Simulation summary

LDA gives B2 PdCu (110) in Pm3̄m (d_slab = 18.8 Å) (remark: doubtful) a density of states N(E) averaged over approximately E_F ± 0.2 eV of 0.717 states/eV per atom. PBE predicts that substitutional chromium on the vanadium site in C15 ZrV₂ in Fd3̄m (1 out of 16) has a substitution energy E_sub of -0.23 eV. r2SCAN+D3(BJ) gives a two-dimensional crystal of monoclinic InSe (1 ML) an ionisation energy of 5.66 eV. LDA predicts that a (110)-oriented surface of Fe-Pt-Pd compound Fe₂PtPd in Pmmm (d_slab = 6.5 Å) has a density of states N(E) averaged over approximately E_F ± 0.2 eV of 0.876 states/eV per atom, a spin polarisation in the vicinity of the Fermi level of -67.39 % and a maximum atom-resolved spin moment of 3.067 Bohr magnetons. rev-vdW-DF2 predicts that cadmium magnesium zinc telluride (CdMgZn₂Te₄) in Pm (remark: doubtful: it includes the strain energy of another functional's geometry) has a formation energy referenced to the Pm phases of CdZn₃Te₄ and CdMg₃Te₄ of 11.88 meV per atom. LDA gives a sheet of NiClI in R3m (2 layers) a maximum atom-resolved spin moment of 1.179 Bohr magnetons. PBE predicts that the (10-10) surface of MgZnSe2 in P63mc (10.8 Å film) has a calculated direct gap E_g,dir of 1.757 eV. r2SCAN gives SnCdSSe in R3m a calculated E_gap of 0.69 eV. PBEsol gives the (11-20) surface of CuPt-ordered In2AsSb in R3m (6.7 Å film) a surface energy of 0.49 J m⁻². CHGNet 0.3.0 (machine-learned potential) gives the (010) surface of RuWO5 in Amm2 (3.9 Å film) a surface energy of 0.36 J m⁻². r2SCAN predicts that substitutional platinum on the rhodium site (next to 6 Al and 3 Th) in Th-Rh-Al compound ThRhAl in P31m (1 out of 9) has a density of states N(E) averaged over approximately E_F ± 0.4 eV of 0.585 states/eV per atom. PET-OMAD-S (machine-learned potential) predicts that Zn3CdTe3Se in R3m has a Hill shear modulus of 20.77 GPa, a Young's modulus (Voigt–Reuss–Hill average) of 54.63 GPa, a highest phonon frequency at q = 0 for the cell used in the calculation of 185.3 cm^-1, a formation energy referenced to the P4̄3m phases of Zn₃CdTe₄ and Zn₃CdSe₄ of 14.23 meV per atom, a Poisson's ratio (Hill) of 0.315 and a speed of sound (longitudinal, polycrystalline) of 3.671 km s⁻¹. HSEsol gives GeSiO4 in Cmmm a calculated widest DOS gap near the Fermi level E_F of 5.072 eV and a calculated energy gap between occupied and unoccupied states of 5.072 eV. PBEsol predicts that Pb₂SSe in R3̄m has a cell parameter a of 4.241 Å and a lattice parameter c of 20.77 Å. LDA predicts that a two-dimensional crystal of rhombohedral Bi₂Se₃ in R3̄m (2-layer slab) has an ionisation energy of 5.91 eV. PBE gives a thin film exposing the (101̄0) face of gallium nitride (GaN) (approximately 8 Å thick, with B on the outermost Ga sites) an ionisation energy of 5.99 eV. rVV10 gives PbSnSe2Te in R3m a calculated E_gap of 0.00 eV. r2SCAN gives ScInAl2O6 in P-3m1 a calculated widest DOS gap near the Fermi level E_F of 3.622 eV and a calculated energy gap between occupied and unoccupied states of 3.622 eV. PBE+D3(BJ) predicts that Ga₃Al₂As₂P₃ in Cm has a cell volume per atom of 21.5 A^3/atom. r2SCAN predicts that lithium platinum hydride (Li₂PtH₄) in I4/mmm has a formation enthalpy of -0.48 eV atom⁻¹. PBEsol gives F substituting for C in Hf2TiCN2 in P3m1 (1 in 4) (remark: doubtful) a substitution energy E_sub of -1.54 eV. SevenNet-0 (machine-learned potential) gives a (112̄0)-oriented surface of Tl-Pb compound TlPb in R3̄m (d_slab = 8.6 Å) a surface energy of 0.17 J m⁻². PET-MAD-S 1.6+D3(BJ) (machine-learned potential) predicts that a two-dimensional crystal of InGaSSe in R3m (2-layer slab) has an energy of cleavage of 0.29 J m⁻². RPBE predicts that neutral selenium on the tellurium site in Zn₂SeTe in P4̄m2 (32-atom host supercell, chemical potentials taken from the elemental phases) (remark: doubtful: it includes the strain energy of another functional's geometry) has a formation energy of -0.74 eV. LDA predicts that Ti₄C₃N in Pm3̄m has a cell volume per atom of 9.5 A^3/atom. HSE06@PBE predicts that Ga₃PN₂ in Cmc2₁ has a calculated E_gap of 2.62 eV. PBEsol predicts that copper gallium scandium oxide (Cu₂GaScO₄) in P3̄m1 has a cell parameter a of 3.092 Å and a lattice parameter c of 11.39 Å. PBE predicts that the Pd-Co-Ag-In compound PdCo₆AgIn₄ in Pmm2 has a net magnetization of 0.65 Bohr magnetons per atom. vdW-DF-C09 gives NaO₃Cl (001) in P2₁/m (d_slab = 18.7 Å) a surface energy of 0.35 J m⁻². PET-OMat-S (machine-learned potential) predicts that substitutional copper on the gold site in Mn-Fe-Au-Al compound MnFeAuAl in F4̄3m (1 out of 8) has a substitution energy E_sub of 0.24 eV. PBEsol predicts that Ti2TaVO8 in P1 (remark: doubtful: it includes the strain energy of another functional's geometry) has a formation enthalpy of -2.88 eV atom⁻¹. PBE+D3 predicts that Hg₆SeTe₅ (010) in Cm (d_slab = 20.5 Å) has an ionisation energy of 4.73 eV.